First-principles data

crystal & space group & system & functional & remark & result \\
\hline
rhombohedral NaAuF$_{2}$ & #166 & - & GW (G₀W₀@PBEsol) & - & calculated energy band gap 3.04 eV \\
rhombohedral BaBiO3 & R-3 & +2.25% biaxial strain in the (11-20) plane, other dimensions held & HSE03 & doubtful: the cells may differ in a second way, such as a distortion that only some of them made, so their differences needn't come from the stated change & calculated minimum direct band gap 1.539 eV \\
tetragonal CaAg$_{2}$GaGe & #107 & - & PBEsol & - & average volume per atom 19.9 A^3/atom \\
monoclinic ordered Zr$_{0.5}$Ti$_{0.5}$Te$_{2}$ & #10 & -3% [001] uniaxial strain & BEEF-vdW & - & strain energy 5.727 meV per atom; uniaxial normal stress (compression negative) -1.915 GPa \\
trigonal La$_{3}$GeTe$_{2}$ & #164 & - & WC & - & average DOS within approximately ±0.2 eV of the Fermi level 0.397 states/eV per atom \\
tetragonal Hf$_{8}$Rh$_{2}$AgAu & #139 & -1% isotropic strain within the (110) plane & LDA & - & average DOS within approximately ±0.4 eV of the Fermi level 0.626 states/eV per atom \\
wurtzite CdS & - & +1% [0001] uniaxial strain & Stillinger-Weber (force field) & - & strain energy 0.851 meV per atom; uniaxial normal stress (compression negative) 1.102 GPa \\
TiV2Ga3 & Cmmm & +2.4% uniaxial strain along [010] & r2SCAN & - & maximum first-shell bond length around gallium 2.820 Å; ⟨ε$_{⊥}$⟩ -0.879 % \\